First-principles data

## GaN–amorphous Ca₀.₇Ti₀.₃O₀.₇₉N₀.₃₄ interface
dielectric-dependent PBE0 results
remark: a learned potential made the glass
computed insulator gap: 4.167 eV

## 4H-SiC–amorphous GeMgO₃ interface
dielectric-dependent PBE0 results
remark: a learned potential made the glass
computed insulator gap: 5.931 eV

## WS₂ monolayer–amorphous La₀.₈Si₀.₂O₁.₆ interface
dielectric-dependent PBE0 results
remark: a learned potential made the glass; this method failed its lab check
computed insulator gap: 5.833 eV

## 4H-SiC–amorphous Mg₀.₉Ca₀.₁O interface
dielectric-dependent PBE0 results
remark: a learned potential made the glass
computed insulator gap: 5.671 eV

## GaN–amorphous Ti₀.₉Zn₀.₁O₁.₉ interface
dielectric-dependent PBE0 results
remark: a learned potential made the glass
computed insulator gap: 4.614 eV

## Si–amorphous Hf₀.₇Al₀.₃O₁.₈₅ interface
dielectric-dependent PBE0 results
remark: a learned potential made the glass; this method failed its lab check
computed insulator gap: 6.378 eV

## amorphous Ti0.7Si0.3O1.45N0.36 on Si
dielectric-dependent PBE0 results
remark: a learned potential made the glass; this method failed its lab check
computed insulator gap: 4.275 eV

## WSe₂ monolayer–amorphous Ta₀.₉Al₀.₁O₂.₄ interface
dielectric-dependent PBE0 results
remark: a learned potential made the glass; this method failed its lab check
computed insulator gap: 5.748 eV

## GaN–amorphous Sn₀.₈Dy₀.₂O₁.₉ interface
dielectric-dependent PBE0 results
remark: a learned potential made the glass; 4f levels left out
computed insulator gap: 3.471 eV

## GaAs–amorphous Zr₀.₆Ta₀.₄O₂.₂ interface
dielectric-dependent PBE0 results
remark: a learned potential made the glass; this method failed its lab check
computed insulator gap: 5.487 eV

## SiGe–amorphous Al₀.₉Y₀.₁O₁.₅ interface
dielectric-dependent PBE0 results
remark: a learned potential made the glass; this method failed its lab check
computed insulator gap: 7.048 eV

## amorphous Zr0.8Mg0.2O1.8 on GaN
dielectric-dependent PBE0 results
remark: a learned potential made the glass
computed insulator gap: 5.876 eV

## amorphous Sc0.6Nb0.4O1.9 on GaN
dielectric-dependent PBE0 results
remark: a learned potential made the glass
computed insulator gap: 5.689 eV

## amorphous Mg2Ta2O7 on 4H-SiC
dielectric-dependent PBE0 results
remark: a learned potential made the glass
computed insulator gap: 6.293 eV

## 4H-SiC–amorphous Sr₀.₈Ge₀.₂O₁.₂ interface
dielectric-dependent PBE0 results
remark: a learned potential made the glass
computed insulator gap: 4.746 eV

## amorphous CaO on Ge7Sn
dielectric-dependent PBE0 results
remark: a learned potential made the glass; this method failed its lab check
computed insulator gap: 4.768 eV

## WSe₂ monolayer–amorphous AlO₀.₆N₀.₆ interface
dielectric-dependent PBE0 results
remark: a learned potential made the glass; this method failed its lab check
computed insulator gap: 4.697 eV

## amorphous Si1O0.44N1.04 on monolayer WSe2
dielectric-dependent PBE0 results
remark: a learned potential made the glass; this method failed its lab check
computed insulator gap: 5.788 eV

## Si–amorphous Si₀.₉Al₀.₁O₁.₉₅ interface
dielectric-dependent PBE0 results
remark: a learned potential made the glass; this method failed its lab check
computed insulator gap: 9.319 eV

## 4H-SiC–amorphous Ge₀.₉Ga₀.₁O₁.₉₅ interface
dielectric-dependent PBE0 results
remark: a learned potential made the glass
computed insulator gap: 6.627 eV

## GaN–amorphous Ba₀.₆Ti₀.₄O₁.₄ interface
dielectric-dependent PBE0 results
remark: a learned potential made the glass
computed insulator gap: 5.625 eV

## GaN–amorphous Al₀.₆Nd₀.₄O₁.₀₉N₀.₂₇ interface
dielectric-dependent PBE0 results
remark: a learned potential made the glass; 4f levels left out
computed insulator gap: 4.758 eV

## amorphous La0.7B0.3O1.29N0.14 on GaN
dielectric-dependent PBE0 results
remark: a learned potential made the glass
computed insulator gap: 4.902 eV

## Si–amorphous Ba₀.₆Al₀.₄O₁.₂ interface
dielectric-dependent PBE0 results
remark: a learned potential made the glass; this method failed its lab check
computed insulator gap: 5.357 eV